Calculated properties

Within CCSD(T)//ωB97X-D3(BJ), the gas-phase dissociative electron attachment e⁻ + triaz → (CH3)2CHNNNC(CH3)2 + H⁻ (parent molecule: the neutral radical of the 1,3-diisopropyltriazenido ligand) (remark: not checked against measurements) is found to have a thermodynamic threshold (T = 0 K) of 0.73 eV.
the gas-phase dissociative electron attachment e⁻ + AlMe2(OCH2CF3) → AlMe(OCH2CF3)⁻ + CH3 was studied in CCSD(T)//ωB97X-D3(BJ) (remark: not checked against measurements), where its thermodynamic threshold (T = 0 K) equals 2.03 eV.
the gas-phase dissociative electron attachment e⁻ + AsMe2(NEt2) → AsMe2 + NEt2⁻ was studied in ωB97M-V//ωB97X-D3(BJ) (remark: not checked against measurements), where its thermodynamic threshold (T = 0 K) equals 1.69 eV.
Within PBE0-D3(BJ)//ωB97X-D3(BJ), dissociative electron attachment to gas-phase Co(OAc)3 forming OAc⁻ and Co(OAc)2 (remark: not checked against measurements) is found to have a thermodynamic threshold (T = 0 K) of -1.12 eV.
the gas-phase dissociative electron attachment e⁻ + AlMe(acac) → Al(acac) + CH3⁻ (acac: acetylacetonato) was studied in CCSD(T)//ωB97X-D3(BJ) (remark: not checked against measurements), where its thermodynamic threshold (T = 0 K) equals 1.84 eV.
Within B2GP-PLYP-D3(BJ)//ωB97X-D3(BJ), the gas-phase dissociative electron attachment e⁻ + AsMe2(OSiMe3) → AsMe2 + OSiMe3⁻ (remark: not checked against measurements) is found to have a thermodynamic threshold (T = 0 K) of 0.87 eV.
Within CCSD(T)//ωB97X-D3(BJ), the gas-phase ion-pair formation e⁻ + SnCl3(NCO) → SnCl2(NCO)⁺ + Cl⁻ + e⁻ (remark: not checked against measurements) is found to have a thermodynamic threshold (T = 0 K) of 8.70 eV.
the gas-phase electron-impact dissociative ionization e + Fe(OAc)3 → Fe(OAc)2⁺ + OAc + 2e was studied in ωB97M-V//ωB97X-D3(BJ) (remark: not checked against measurements), where its thermodynamic threshold (T = 0 K) equals 11.13 eV.
Within ωB97M-V//ωB97X-D3(BJ), the gas-phase dissociative electron attachment e⁻ + MnCp(CO)2(NCMe) → Mn(CO)2(NCMe) + Cp⁻ (NCMe: acetonitrile) (remark: not checked against measurements; the double hybrid and the other functionals disagree; spin-contaminated) is found to have a thermodynamic threshold (T = 0 K) of 2.00 eV.
Within ωB97M-V//ωB97X-D3(BJ), the gas-phase ion-pair formation e⁻ + NbPhCl4 → NbCl4⁻ + Ph⁺ + e⁻ (remark: not checked against measurements; far from the other functionals) is found to have a thermodynamic threshold (T = 0 K) of 7.38 eV.
the gas-phase dissociative electron attachment e⁻ + MnCp(CO)(CNMe) → MnCp(CNMe)⁻ + CO (CNMe: methyl isocyanide) was studied in B2GP-PLYP-D3(BJ)//ωB97X-D3(BJ) (remark: not checked against measurements; a ground state's spin is unsure; spin-contaminated; an electronic state is unsure), where its thermodynamic threshold (T = 0 K) equals 1.00 eV.
Within PBE0-D3(BJ)//ωB97X-D3(BJ), the gas-phase ion-pair formation e⁻ + TeCl(OSiMe3) → Te(OSiMe3)⁺ + Cl⁻ + e⁻ (remark: not checked against measurements) is found to have a thermodynamic threshold (T = 0 K) of 7.04 eV.
Within PBE0-D3(BJ)//ωB97X-D3(BJ), the gas-phase DEA channel Fe(CO)3(py) + e⁻ → Fe(CO)3⁻ + py (py: pyridine) (remark: not checked against measurements; a ground state's spin is unsure) is found to have a thermodynamic threshold (T = 0 K) of -0.20 eV.
Within ωB97M-V//ωB97X-D3(BJ), the gas-phase dissociative ionization e⁻ + Ru(CO)2(tBu-dad) → Ru(CO)2 + tBu-dad⁺ + 2 e⁻ (tBu-dad: 1,4-di-tert-butyl-1,4-diazabutadiene) (remark: not checked against measurements; a ground state's spin is unsure) is found to have a thermodynamic threshold (T = 0 K) of 11.10 eV.
the gas-phase ion-pair formation e⁻ + SbCl2(OtBu) → SbCl2⁻ + OtBu⁺ (rearranged) + e⁻ was studied in PBE0-D3(BJ)//ωB97X-D3(BJ) (remark: not checked against measurements; a ground state's spin is unsure), where its thermodynamic threshold (T = 0 K) equals 7.09 eV.
Within B2GP-PLYP-D3(BJ)//ωB97X-D3(BJ), the gas-phase dissociative ionization e⁻ + Mn(SiH3)(CO)4 → Mn(SiH3)(CO)3⁺ + CO + 2 e⁻ (remark: not checked against measurements; a ground state's spin is unsure) is found to have a thermodynamic threshold (T = 0 K) of 9.97 eV.
Within r2SCAN-D4//ωB97X-D3(BJ), the gas-phase dissociative electron attachment e⁻ + LaCl2(OSiMe3) → LaCl2⁻ + OSiMe3 (remark: not checked against measurements) is found to have a thermodynamic threshold (T = 0 K) of 4.32 eV.
Within PBE0-D3(BJ)//ωB97X-D3(BJ), the electron-induced heterolytic cleavage ZrCl3(NiPr2) → ZrCl2(NiPr2)⁺ + Cl⁻ with isomerization of the cation in the gas phase (remark: not checked against measurements) is found to have a thermodynamic threshold (T = 0 K) of 7.77 eV.
Within CCSD(T)//ωB97X-D3(BJ), the gas-phase reaction e + TiCl4(CO) → TiCl3(CO) + Cl⁺ + 2e (remark: not checked against measurements; some of this molecule's thresholds have a large triples correction) is found to have a thermodynamic threshold (T = 0 K) of 16.34 eV.
Within CCSD(T)//ωB97X-D3(BJ), the gas-phase electron-impact dissociative ionization e + HfCl3(O2CH) → HfCl3⁺ + O2CH + 2e (remark: not checked against measurements) is found to have a thermodynamic threshold (T = 0 K) of 13.59 eV.
the gas-phase dissociative ionization e⁻ + Hf(vinyl)(NMe2)3 → Hf(NMe2)3 + C2H3⁺ + 2 e⁻ was studied in PBE0-D3(BJ)//ωB97X-D3(BJ) (remark: not checked against measurements), where its thermodynamic threshold (T = 0 K) equals 12.47 eV.
the gas-phase dissociative ionization e⁻ + HfF3(NMe2) → HfF3 + NMe2⁺ (rearranged) + 2 e⁻ was studied in ωB97M-V//ωB97X-D3(BJ) (remark: not checked against measurements), where its thermodynamic threshold (T = 0 K) equals 9.88 eV.
the gas-phase dissociative ionization e⁻ + Zr(NHMe)(NMe2)3 → Zr(NMe2)3 + NHMe⁺ (rearranged) + 2 e⁻ was studied in r2SCAN-D4//ωB97X-D3(BJ) (remark: not checked against measurements), where its thermodynamic threshold (T = 0 K) equals 9.91 eV.
Within PBE0-D3(BJ)//ωB97X-D3(BJ), the gas-phase dissociative electron attachment e⁻ + TeMe(OSiMe3) → Te(OSiMe3) + CH3⁻ (remark: not checked against measurements) is found to have a thermodynamic threshold (T = 0 K) of 2.29 eV.